Computed values

According to MACE-MPA-0 (machine-learned potential), copper on the nickel site in IrNbNiZn (I-4m2, No. 119) (1-in-8 replacement) has a substitution energy of 0.6 eV. According to PET-OMat-S (machine-learned potential), niobium on the antimony site in copper(I) hexafluoroantimonate (Fm-3m, No. 225) (1-in-4 replacement) has a substitution energy of -4.2 eV. At the PBEsol level, cadmium on the zinc site in IrMg6Zn (I4/mmm, No. 139) (1-in-9 replacement) shows a substitution energy of 0.1 eV. According to HSE06, selenium on the tellurium site (site 2 of 2) in scandium monotelluride (P63/mmc, No. 194) (1-in-16 replacement) has a substitution energy of -0.7 eV. According to rev-vdW-DF2, Pb substituting for Ga (site 1 of 2) in InGa2Al2Sb5 (Cm) (1 in 6) (remark: doubtful) has a substitution energy of 0.8 eV. According to MACE-MPA-0 (machine-learned potential), platinum on the palladium site (next to 10 Pd and 2 V) in Pd8V (I4/mmm, No. 139) (1-in-24 replacement) has a substitution energy of -0.3 eV. At the PBEsol level, In substituting for Sn in Pb6Sn2S7Se (Pmmm) (1 in 4) (remark: doubtful: it includes the strain energy of another functional's geometry) shows a substitution energy of 0.3 eV. According to r²SCAN, arsenic on the cadmium site in cadmium indate (I41/amd, No. 141) (1-in-4 replacement) has a substitution energy of 2.7 eV. At the HSE06 level, Ge substituting for O (site 8 of 8) in SiO2 (C2/m) (1 in 24) shows a substitution energy of 7.6 eV. According to PET-OMAD-S (machine-learned potential), mercury on the aluminum site (2-fold site) in Al5Fe (I4/mcm, No. 140) (1-in-40 replacement) has a substitution energy of 0.9 eV. At the LDA level, indium on the titanium site (7-fold site) in B4Ti3 (C2/m, No. 12) (1-in-15 replacement) (remark: doubtful: it includes the strain energy of another functional's geometry) shows a substitution energy of 3.6 eV. At the TM level, Al substituting for Fe in Fe2Si3 (P-3m1) (1 in 18) (remark: doubtful: it includes the strain energy of another functional's geometry) shows a substitution energy of 1.2 eV. According to PBEsol, platinum on the palladium site in AuIn2Pd (P4/mmm, No. 123) (1-in-8 replacement) has a substitution energy of 0.3 eV. According to PET-OMat-S (machine-learned potential), Au substituting for Ru in Ti3MoRu2 (P4/mmm) (1 in 8) has a substitution energy of 0.8 eV. At the SevenNet-0 (machine-learned potential) level, Ga substituting for In in wurtzite InAs (P63mc) (1 in 18) shows a substitution energy of -0.2 eV. According to r2SCAN+SOC, niobium on the vanadium site (site 2 of 4) in C8HfTa3V4 (Pm, No. 6) (1-in-8 replacement) (remark: doubtful: it includes the strain energy of another functional's geometry) has a substitution energy of -0.3 eV. At the rVV10 level, arsenic on the sulfur site (site 4 of 4) in S8TaW3 (Imm2, No. 44) (1-in-16 replacement) shows a substitution energy of 2.2 eV. According to r²SCAN, barium on the strontium site in orthorhombic strontium stannate (Pnma, No. 62) (1-in-8 replacement) has a substitution energy of 0.3 eV. At the r²SCAN level, Zr substituting for Ti in LiNbO3-type ZnTiO3 (R3c) (1 in 8) shows a substitution energy of -0.7 eV. According to vdW-DF-cx, bismuth on the selenium site (4-fold site) in sodium tetraselenide (I-42d, No. 122) (1-in-32 replacement) (remark: doubtful: it includes the strain energy of another functional's geometry) has a substitution energy of 0.9 eV. According to r2SCAN+rVV10, aluminum on the cobalt site (next to 6 Co, 3 Cu and 3 Ni) in Co4CuNi (R3, No. 146) (1-in-16 replacement) has a substitution energy of -0.9 eV. At the HSE06 level, iodine on the chlorine site in ClCsF2 (R-3m, No. 166) (1-in-8 replacement) shows a substitution energy of -1.0 eV. At the PBEsol level, germanium on the aluminum site in Al2In (P-3m1, No. 164) (1-in-18 replacement) (remark: doubtful: the k-mesh, or the interpolation on it, may be too coarse) shows a substitution energy of 0.1 eV. According to PBEsol, nitrogen on the sulfur site (next to 2 S) in KS3Tl (Cc, No. 9) (1-in-18 replacement) has a substitution energy of 2.0 eV. At the BEEF-vdW level, palladium on the vanadium site (7-fold site) in S4V5 (I4/m, No. 87) (1-in-15 replacement) (remark: doubtful: it includes the strain energy of another functional's geometry) shows a substitution energy of 1.6 eV. At the PBEsol level, titanium on the aluminum site in chalcopyrite silver aluminum sulfide (1-in-8 replacement) shows a substitution energy of 0.3 eV. According to optB88-vdW, bromine on the tellurium site (site 2 of 5) in ordered Sb2S0.5Te2.5 (Pm, No. 6) (1-in-20 replacement) (remark: doubtful: it includes the strain energy of another functional's geometry) has a substitution energy of -0.8 eV. According to HSE06, lanthanum on the molybdenum site in IrMo3 (Pm-3n, No. 223) (1-in-24 replacement) (remark: doubtful: it includes the strain energy of another functional's geometry) has a substitution energy of 3.0 eV. According to MACE-MPA-0+D3(BJ) (machine-learned potential), antimony on the selenium site (site 1 of 3) in ordered InSe0.75S0.25 (Imm2, No. 44) (1-in-12 replacement) has a substitution energy of 1.5 eV. At the LDA level, rhenium on the platinum site in PtTe (R-3m, No. 166) (1-in-14 replacement) (remark: doubtful: it includes the strain energy of another functional's geometry) shows a substitution energy of 1.9 eV. At the HSE06 level, niobium on the scandium site in Ga2LaSc2 (I4/mmm, No. 139) (1-in-10 replacement) shows a substitution energy of 0.9 eV. At the SevenNet-0 (machine-learned potential) level, sulfur on the selenium site (next to 3 Ba and 3 La) in BaLa2Se3 (P-3m1, No. 164) (1-in-12 replacement) shows a substitution energy of -0.1 eV.